Simulation summary

Compound & Symmetry & System & Theory & Remark & Result \\
\hline
Mo4Al3 & #69 & - & EAM (force field) & doubtful: it relaxed to a cell whose proportions differ from the given one's by over 8% & VRH shear modulus G 43.54 GPa; E_VRH 115.0 GPa; polycrystalline Poisson's ratio ν (Hill average) 0.320; vL (polycrystal) 4.989 km s⁻¹; isotropic aggregate VS 2.566 km s⁻¹; elastic Debye temperature θD 334.9 K \\
Hf4Se7Te & #156 & with the lattice vectors of Pt4Se7Te & N12 & - & electronic density of states near the Fermi level (within about 0.4 eV) 0.220 states/eV per atom \\
Bi3S4 & #12 & - & vdW-DF-cx & - & electronic density of states near the Fermi level (within about 0.2 eV) 0.293 states/eV per atom \\
brannerite-type UTi2O6 & - & - & PBEsol & doubtful & electronic density of states near the Fermi level (within about 0.2 eV) 0.856 states/eV per atom; electron spin polarization in an energy window around EF 95.74 % \\
LiCo2IO6 & #146 & under biaxial strain of +1.5% in the (10-10) plane, other dimensions fixed & r2SCAN & - & calculated VBM–CBM gap 0.66 eV \\
Ir2Rh3Ag & #156 & -1.5% [0001] uniaxial strain & SCAN & - & electronic density of states near the Fermi level (within about 0.2 eV) 1.136 states/eV per atom \\
Sb4SSe3Te2 & #160 & (0001) in-plane biaxial strain of -3% & rev-vdW-DF2 & doubtful: the gap is so narrow that the bands may be inverted & electron band mass 0.16 m_e \\
MnRuBr6 & C2/m & -2.4% biaxial strain in the (010) plane & HSE06 & - & maximum site-projected spin moment 4.502 Bohr magnetons \\
TaNb3AsP3 & #8 & (001) in-plane biaxial strain of -1.5% & r2SCAN & - & electronic density of states near the Fermi level (within about 0.2 eV) 0.122 states/eV per atom; ΔE vs. the undeformed cell 7.682 meV per atom; ⟨σ∥⟩ (tension positive) -4.950 GPa \\
TaNbPt14 & #2 & - & vdW-DF-C09 & doubtful: it includes the strain energy of another functional's geometry & E_f -0.41 eV atom⁻¹ \\
Ba2SiO2S2 & P21/m & - & GW (G₀W₀@r2SCAN) & - & calculated direct gap Eg,dir 5.161 eV \\
Fe2NiPb & #123 & - & r2SCAN+SOC & - & electronic density of states near the Fermi level (within about 0.2 eV) 0.684 states/eV per atom; maximum site-projected spin moment 2.928 Bohr magnetons; magnitude of the largest atomic orbital magnetic moment 0.050 Bohr magnetons \\